V$_{16}$Mo$_{16}$O$_{87}$Se (space group R3m)
functional: r2SCAN+rVV10
density: 3.77 g/cm³
energy above competing phases: 117 meV/atom
cohesive energy: 5.70 eV/atom

Pd$_{3}$As (space group I$\bar{4}$)
functional: HSE06 hybrid DFT
density: 10.80 g/cm³
energy above competing phases: -38 meV/atom
expt.: density 10.88 g/cm³ (tetragonal, synthetic)

CoSc9Ga2Ta3Nb9O48 (space group P1)
functional: r2SCAN meta-GGA
density: 5.56 g/cm³
energy above competing phases: 16 meV/atom
cohesive energy: 6.83 eV/atom

thiospinel CuRh$_{2}$S$_{4}$
functional: r2SCAN meta-GGA
density: 5.60 g/cm³
energy above competing phases: -46 meV/atom
cohesive energy: 4.38 eV/atom
states at Fermi level: 0.75 per eV per atom
expt.: density 5.48 g/cm³ (cuprorhodisite)

GdNi$_{4}$Si (space group Cmmm)
functional: DFT (PBEsol)
density: 8.79 g/cm³
states at Fermi level: 0.64 per eV per atom

brownmillerite dicalcium aluminate
functional: r2SCAN meta-GGA
density: 3.50 g/cm³
energy above competing phases: -2 meV/atom
cohesive energy: 6.15 eV/atom
expt.: density 3.481 g/cm³ (X-ray density)

LiAl7O2N6 (space group P2/m)
functional: r2SCAN meta-GGA
density: 3.12 g/cm³
energy above competing phases: 17 meV/atom
cohesive energy: 5.77 eV/atom

Y$_{3}$ScO$_{6}$ (space group R3)
functional: r2SCAN meta-GGA
density: 4.92 g/cm³
energy above competing phases: 61 meV/atom
cohesive energy: 7.15 eV/atom

TiCuAg2 (space group P4/nmm)
functional: r2SCAN meta-GGA
density: 8.61 g/cm³
energy above competing phases: 33 meV/atom
cohesive energy: 3.62 eV/atom
states at Fermi level: 0.42 per eV per atom

Nb$_{6}$As$_{2}$S$_{7}$ (space group P$\bar{6}$2m)
functional: B3LYP
density: 5.45 g/cm³

TaMoC (space group P-3m1)
functional: r2SCAN meta-GGA
density: 12.19 g/cm³
energy above competing phases: 63 meV/atom
cohesive energy: 7.47 eV/atom
states at Fermi level: 0.37 per eV per atom

Ba$_{6}$Ge$_{5}$N$_{2}$ (space group Pmmn)
functional: r2SCAN meta-GGA
density: 5.27 g/cm³
energy above competing phases: -3 meV/atom
cohesive energy: 3.91 eV/atom
states at Fermi level: 0.19 per eV per atom

CaAu2ZrO4 (space group P2/c)
functional: r2SCAN meta-GGA
density: 7.88 g/cm³
cohesive energy: 5.48 eV/atom

La$_{5}$Sm$_{3}$O$_{12}$ (space group P3m1)
functional: HSE06 hybrid DFT
density: 7.07 g/cm³
energy above competing phases: 34 meV/atom

TiAl$_{8}$C$_{7}$ (space group R$\bar{3}$m)
functional: r2SCAN meta-GGA
density: 3.20 g/cm³
energy above competing phases: 38 meV/atom
cohesive energy: 5.70 eV/atom

Na$_{2}$Fe$_{3}$O$_{6}$ (space group P$\bar{1}$)
functional: r2SCAN+U+rVV10
density: 4.11 g/cm³

NbV$_{9}$O$_{10}$ (space group I4$_{1}$/a)
functional: r2SCAN+U
density: 5.78 g/cm³
energy above competing phases: 112 meV/atom

Ca$_{2}$Sn$_{3}$O$_{8}$ (space group C2/m)
functional: r2SCAN meta-GGA
density: 5.20 g/cm³
energy above competing phases: 17 meV/atom
cohesive energy: 5.16 eV/atom

rock-salt thorium monocarbide
functional: DFT (PBEsol)
density: 10.92 g/cm³
states at Fermi level: 0.55 per eV per atom
expt.: density 10.67 g/cm³ (cubic, theoretical)

CaAgAsO$_{4}$ (space group Cmcm)
functional: r2SCAN meta-GGA
density: 4.91 g/cm³
energy above competing phases: -5 meV/atom
cohesive energy: 4.58 eV/atom

Bi$_{3}$SbS$_{6}$ (space group Pm)
functional: r2SCAN+rVV10
density: 6.05 g/cm³
cohesive energy: 3.28 eV/atom

Ti$_{3}$SnO$_{8}$ (space group P$\bar{4}$m2)
functional: r2SCAN meta-GGA
density: 4.50 g/cm³
energy above competing phases: 42 meV/atom
cohesive energy: 6.26 eV/atom

AuY$_6$Te$_5$ (space group P$\bar{3}$m1, #164)
functional: r2SCAN+D4
density: 6.63 g/cm³
energy above competing phases: 66 meV/atom
states at Fermi level: 0.52 per eV per atom

Sc$_3$NaO$_5$ (space group C2/m, #12)
functional: r2SCAN+rVV10
density: 3.46 g/cm³
cohesive energy: 6.58 eV/atom